Q: What does DFT-r2SCAN give for BaIrSbO6 (space group P312)?
A: The mean Bader charge on barium atoms is 1.72 e, the mean Bader charge on iridium atoms is 2.06 e, the mean Bader charge on antimony atoms is 2.98 e and the mean Bader charge on oxygen atoms is -1.13 e.

Task: estimate the DFT-r2SCAN result for CoCr2SeS3 (space group Imm2).
Answer: mean Bader charge on cobalt atoms 0.92 e, mean Bader charge on chromium atoms 1.38 e, mean Bader charge on selenium atoms -0.80 e and mean Bader charge on sulfur atoms -0.96 e

Task: estimate the DFT-r2SCAN result for CuZrTiSe4 (space group Imma).
Answer: mean Bader charge on copper atoms 0.48 e, mean Bader charge on zirconium atoms 1.99 e, mean Bader charge on titanium atoms 1.63 e and mean Bader charge on selenium atoms -1.03 e

Task: estimate the DFT-r2SCAN result for BaNi2Rh (space group R-3m).
Answer: mean Bader charge on barium atoms 1.23 e, mean Bader charge on nickel atoms -0.26 e and mean Bader charge on rhodium atoms -0.71 e

Q: What does r2SCAN+rVV10 give for Rb3Ce2MgSe6 (space group C2/m)?
A: The mean Bader charge on rubidium atoms is 0.78 e, the mean Bader charge on cerium atoms is 1.87 e, the mean Bader charge on magnesium atoms is 1.69 e and the mean Bader charge on selenium atoms is -1.30 e.

Q: What does r2SCAN+rVV10 give for C8H6ClFO3 (space group P21)?
A: The mean Bader charge on carbon atoms is 0.36 e, the mean Bader charge on hydrogen atoms is 0.28 e, the mean Bader charge on oxygen atoms is -1.22 e, the mean Bader charge on chlorine atoms is -0.22 e and the mean Bader charge on fluorine atoms is -0.69 e.

Task: estimate the r2SCAN+rVV10 result for RbAlP2Se7 (space group C2).
Answer: mean Bader charge on rubidium atoms 0.85 e, mean Bader charge on aluminum atoms 2.23 e, mean Bader charge on phosphorus atoms 0.52 e and mean Bader charge on selenium atoms -0.59 e

Task: estimate the DFT-r2SCAN result for Ca4Au5Zn2 (space group P2/m).
Answer: mean Bader charge on calcium atoms 1.43 e, mean Bader charge on gold atoms -1.04 e and mean Bader charge on zinc atoms -0.27 e

Q: What does DFT-r2SCAN give for Ni5RhZn4 (space group P4/mmm)?
A: The mean Bader charge on nickel atoms is -0.15 e, the mean Bader charge on rhodium atoms is -0.17 e and the mean Bader charge on zinc atoms is 0.23 e.

Task: estimate the DFT-r2SCAN result for TaNb3Mn4 (space group P4/mmm).
Answer: mean Bader charge on tantalum atoms 0.72 e, mean Bader charge on niobium atoms 0.75 e and mean Bader charge on manganese atoms -0.74 e

Q: What does DFT-r2SCAN give for RbOH (space group P21/m)?
A: The mean Bader charge on rubidium atoms is 0.85 e, the mean Bader charge on oxygen atoms is -1.33 e and the mean Bader charge on hydrogen atoms is 0.48 e.

Q: What does r2SCAN+U give for InMoO4 (space group Cmmm)?
A: The mean Bader charge on indium atoms is 2.04 e, the mean Bader charge on molybdenum atoms is 2.70 e and the mean Bader charge on oxygen atoms is -1.18 e.

Q: What does DFT-r2SCAN give for BiBS3O12 (space group C2/c)?
A: The mean Bader charge on bismuth atoms is 2.33 e, the mean Bader charge on boron atoms is 2.46 e, the mean Bader charge on sulfur atoms is 4.11 e and the mean Bader charge on oxygen atoms is -1.43 e.

Q: What does r2SCAN+rVV10 give for C18H16O2 (space group P21/c)?
A: The mean Bader charge on carbon atoms is 0.08 e, the mean Bader charge on hydrogen atoms is 0.06 e and the mean Bader charge on oxygen atoms is -1.21 e.

Q: What does DFT-r2SCAN give for Y4MnZn (space group P-1)?
A: The mean Bader charge on yttrium atoms is 0.97 e, the mean Bader charge on manganese atoms is -1.67 e and the mean Bader charge on zinc atoms is -2.20 e.

Task: estimate the DFT-r2SCAN result for RhZnIn (space group Cmcm).
Answer: mean Bader charge on rhodium atoms -0.83 e, mean Bader charge on zinc atoms 0.28 e and mean Bader charge on indium atoms 0.55 e

Task: estimate the DFT-r2SCAN result for Ba2PtAu3Ga4 (space group P-4m2).
Answer: mean Bader charge on barium atoms 1.32 e, mean Bader charge on platinum atoms -1.01 e, mean Bader charge on gold atoms -1.03 e and mean Bader charge on gallium atoms 0.36 e

Task: estimate the r2SCAN+rVV10 result for Ba4Sb2O (space group P21/m).
Answer: mean Bader charge on barium atoms 1.30 e, mean Bader charge on antimony atoms -1.90 e and mean Bader charge on oxygen atoms -1.42 e

Task: estimate the DFT-r2SCAN result for TiZnGa2 (space group P4/mmm).
Answer: mean Bader charge on titanium atoms 1.19 e, mean Bader charge on zinc atoms -0.27 e and mean Bader charge on gallium atoms -0.46 e

Task: estimate the DFT-r2SCAN result for La3MnFeS7 (space group P63).
Answer: mean Bader charge on lanthanum atoms 1.95 e, mean Bader charge on manganese atoms 1.21 e, mean Bader charge on iron atoms 1.23 e and mean Bader charge on sulfur atoms -1.18 e

Q: What does DFT-r2SCAN give for V4W2Ga3C3 (space group C2/c)?
A: The mean Bader charge on vanadium atoms is 1.22 e, the mean Bader charge on tungsten atoms is 0.90 e, the mean Bader charge on gallium atoms is -0.49 e and the mean Bader charge on carbon atoms is -1.73 e.

Task: estimate the DFT-r2SCAN result for Co2Ta9S6 (space group P-62m).
Answer: mean Bader charge on cobalt atoms -1.42 e, mean Bader charge on tantalum atoms 1.10 e and mean Bader charge on sulfur atoms -1.17 e

Task: estimate the DFT-r2SCAN result for Hf2In2C (space group R-3m).
Answer: mean Bader charge on hafnium atoms 1.61 e, mean Bader charge on indium atoms -0.46 e and mean Bader charge on carbon atoms -2.31 e

Q: What does r2SCAN+rVV10 give for SnSiTe3 (space group C2/m)?
A: The mean Bader charge on tin atoms is 0.65 e, the mean Bader charge on silicon atoms is 0.73 e and the mean Bader charge on tellurium atoms is -0.46 e.

Q: What does DFT-r2SCAN give for Ca3Ag3Au (space group R-3)?
A: The mean Bader charge on calcium atoms is 1.38 e, the mean Bader charge on silver atoms is -0.97 e and the mean Bader charge on gold atoms is -1.24 e.

Q: What does r2SCAN+rVV10 give for CsVSeS2 (space group P-1)?
A: The mean Bader charge on cesium atoms is 0.82 e, the mean Bader charge on vanadium atoms is 1.54 e, the mean Bader charge on selenium atoms is -0.51 e and the mean Bader charge on sulfur atoms is -0.92 e.

Q: What does DFT-r2SCAN give for TiNbIn (space group P63/mmc)?
A: The mean Bader charge on titanium atoms is 1.04 e, the mean Bader charge on niobium atoms is 0.07 e and the mean Bader charge on indium atoms is -1.11 e.

Task: estimate the r2SCAN+rVV10 result for TlSrLaBr6 (space group P-31c).
Answer: mean Bader charge on thallium atoms 0.73 e, mean Bader charge on strontium atoms 1.59 e, mean Bader charge on lanthanum atoms 2.02 e and mean Bader charge on bromine atoms -0.72 e

Task: estimate the r2SCAN+rVV10 result for K2PbBr6 (space group P21/c).
Answer: mean Bader charge on potassium atoms 0.86 e, mean Bader charge on lead atoms 1.44 e and mean Bader charge on bromine atoms -0.53 e

Task: estimate the DFT-r2SCAN result for Nb4W2Ga3C3 (space group C2/c).
Answer: mean Bader charge on niobium atoms 1.31 e, mean Bader charge on tungsten atoms 0.84 e, mean Bader charge on gallium atoms -0.52 e and mean Bader charge on carbon atoms -1.78 e

Task: estimate the r2SCAN+rVV10 result for Mg2CdSe3 (space group Cc).
Answer: mean Bader charge on magnesium atoms 1.65 e, mean Bader charge on cadmium atoms 0.81 e and mean Bader charge on selenium atoms -1.37 e

Q: What does r2SCAN+U give for CoPd2F9 (space group C2)?
A: The mean Bader charge on cobalt atoms is 1.66 e, the mean Bader charge on palladium atoms is 1.77 e and the mean Bader charge on fluorine atoms is -0.58 e.